AgSbSO2F6 in P21/c by DFT (r2SCAN) -> net spin moment 0.00 μ_B/atom
Cs₂Te₃ in Cmc2₁ by hybrid DFT (HSE06) -> net spin moment 0.00 μ_B/atom